Computed values

* rhombohedral GeTe, +2.25% shear, axes [0001] and [1-100]: HISS+SOC calculated smallest direct gap 1.196 eV, energy relative to the unstrained cell 1.366 meV/atom, shear stress 0.697 GPa
* orthorhombic Lu3NbO7 [Cmcm]: SCAN+rVV10 (remark: doubtful: the cell isn't fully relaxed) energy of formation -3.66 eV/atom
* tetragonal PdRuSc2 [P4/mmm]: HSE lowest optical phonon at the zone centre (negative if imaginary) 131.4 cm⁻¹
* hexagonal Ga3Ge2IrMg3 [P-62m]: r²SCAN energy of formation -0.33 eV/atom